First-principles data

| Formula | Space group | System | Functional | Remark | Result |
|---|---|---|---|---|---|
| Mo₃SSe₅ | Cm, No. 8 | (001) in-plane biaxial strain of +1.5%, no out-of-plane cell relaxation | GFN1-xTB (tight binding) | - | hole mass (harmonic mean over directions) 1.636 m_e |
| ordered Cd₀.₅Zn₀.₅Te | P-4m2, No. 115 | uniaxial strain ∥ [110]: +3%, transverse dimensions constant | r²SCAN | - | hole mass (harmonic mean over directions) 0.217 m_e; median energy of the optical transitions 4.528 eV; energy relative to the unstrained cell 4.746 meV/atom; uniaxial stress, positive in tension 1.724 GPa |
| Sn₂Ta₂O₇ | C2/m, No. 12 | - | PBEsol | - | hole mass (harmonic mean over directions) 0.887 m_e |
| SrSbS4 | P-1 | +3% biaxial strain in the (001) plane, other dimensions held | PBEsol | doubtful | hole mass (harmonic mean over directions) 1.208 m_e |